DFT results

C₁₀H₁₁NO₄ (P-1, No. 2) | r2SCAN+rVV10 | ΔE_hull 185 meV per atom | cohesive energy 4.94 eV per atom | crystallographic density Dx 1.52 g/cc
Ni₃Pd₃Ge₂Si (P-62m, No. 189) | DFT-r2SCAN | DOS at the Fermi level 0.26 per eV per atom
Ba₂CaSeO₆ (Fm-3m, No. 225) | DFT-HSE06 | calculated min. direct gap 4.26 eV | calculated band-gap energy (incl. SOC) 4.26 eV
MgZn₂SeO₆ (C2/c, No. 15) | DFT-r2SCAN | heat of formation -1.52 eV per atom